Calculations on CuSnSb in F-43m with GGA-PBEsol (remark: without LO-TO splitting) yield a top optical phonon of 115 cm⁻¹.
Calculations on MnFe2Ge in F-43m with PET-OMat-S (machine-learned potential) (remark: without LO-TO splitting) yield a top optical phonon of 253 cm⁻¹.
With MACE-MPA-0 (machine-learned potential), we obtain for WVGeSi₃ in Amm2 (remark: without LO-TO splitting) a top optical phonon of 353 cm⁻¹.
Calculations on NiZr₄Ge in I422 with PET-OMat-S (machine-learned potential) (remark: without LO-TO splitting) yield a top optical phonon of 243 cm⁻¹.
With GGA-PBEsol, we obtain for GaNi₄Zr₂Sb in P3̄m1 (remark: without LO-TO splitting) a top optical phonon of 249 cm⁻¹.
Calculations on Al₃Cu₂Ta₃ in P3m1 with PET-OMAD-S (machine-learned potential) (remark: without LO-TO splitting) yield a top optical phonon of 339 cm⁻¹.
Calculations on Ga₄CoIrSc₂ in Amm2 with GGA-PBEsol (remark: without LO-TO splitting) yield a top optical phonon of 254 cm⁻¹.
With GGA-PBEsol, we obtain for FeScSi in P4/nmm (remark: without LO-TO splitting) a top optical phonon of 411 cm⁻¹.
With SevenNet-l3i5 (machine-learned potential), we obtain for SnV₄C₂Se in P6̄m2 (remark: without LO-TO splitting) a top optical phonon of 610 cm⁻¹.
With PET-OMat-S (machine-learned potential), we obtain for HfPtNiZn in I-4m2 (remark: without LO-TO splitting) a top optical phonon of 190 cm⁻¹.
With GGA-PBEsol, we obtain for Nb2AuC in R3m (remark: without LO-TO splitting) a top optical phonon of 668 cm⁻¹.
With GGA-PBEsol, we obtain for Al₆Au₃Co in P3m1 (remark: without LO-TO splitting) a top optical phonon of 373 cm⁻¹.